With r²SCAN+rVV10, we obtain for the (311) surface plane of Li3IrPd4Cd4In4 in Fm-3m a surface energy of 1.3 J/m2.
With r²SCAN, we obtain for the (311) surface plane of CaPd2Ga in Fm-3m (remark: perhaps lowered by a distortion) a surface energy of 0.8 J/m2.
With r²SCAN, we obtain for the (001) surface plane of Al3F11 in P21/c (remark: may be polar) a surface energy of 2.7 J/m2.
With r²SCAN+rVV10, we obtain for the (001) surface of Sn2Nb2O7 in P21 a surface energy of 0.4 J/m2.
Calculations on the (010) surface plane of LaBiSb in Cmcm with r²SCAN+D4 yield a surface energy of 0.4 J/m2.
With r²SCAN, we obtain for the (11-20) surface plane of TlTa6Se8 in P-6 a surface energy of 0.8 J/m2.
Calculations on the (10-2) surface plane of K5Tl(CN2)3 in P1 with r²SCAN yield a surface energy of 0.2 J/m2.
Calculations on the (010) surface plane of double perovskite LiLa2NbO6 with r²SCAN yield a surface energy of 1.0 J/m2.
Calculations on the (0001) surface plane of HgMoTe2 in P-6m2 with r²SCAN+rVV10 yield a surface energy of 0.2 J/m2.
Calculations on the (110) surface of BaCuInS3 in Pmn21 with r²SCAN+rVV10 yield a surface energy of 0.5 J/m2.
Calculations on the (10-11) surface plane of TiTa4N5 in P63/mmc with r²SCAN yield a surface energy of 2.9 J/m2.
Calculations on the (10-14) surface plane of AlVO3 in R-3 with r²SCAN yield a surface energy of 1.7 J/m2.
With r²SCAN+rVV10, we obtain for the (11-1) surface plane of GdSb8(BF4)7F36 in Pm a surface energy of 0.2 J/m2.
Calculations on the (201) surface plane of GdHg7Zn8PSe8S7 in Cm with r²SCAN+rVV10 yield a surface energy of 0.5 J/m2.
With r²SCAN+rVV10, we obtain for the (111) surface plane of PbICl (lead chloroiodide) in P4/nmm a surface energy of 0.3 J/m2.
With r²SCAN, we obtain for the (101) surface plane of MgAs2 in I4122 a surface energy of 0.7 J/m2.
With r²SCAN+rVV10, we obtain for the (10-10) surface plane of wurtzite aluminium arsenide a surface energy of 0.9 J/m2.
With r²SCAN, we obtain for the (001) surface of SrAgCuSiTe4 in I-4 a surface energy of 0.3 J/m2.
With r²SCAN, we obtain for the (211) surface plane of Eu3GaO in I4/mcm a surface energy of 0.8 J/m2.
With r²SCAN+U, we obtain for the (14-50) surface of MnGa2O4 in R-3 a surface energy of 1.2 J/m2.
Calculations on the (10-13) surface plane of HfPd3 in P63/mmc with r²SCAN yield a surface energy of 1.9 J/m2.
Calculations on the (103) surface of SrZnO2 in I-42d with r²SCAN yield a surface energy of 0.9 J/m2.
Calculations on the (021) surface plane of TiTa3Si2 in Cmmm with r²SCAN yield a surface energy of 2.6 J/m2.
With r²SCAN, we obtain for the (112) surface of MoIr5Pt3 in Imm2 a surface energy of 2.7 J/m2.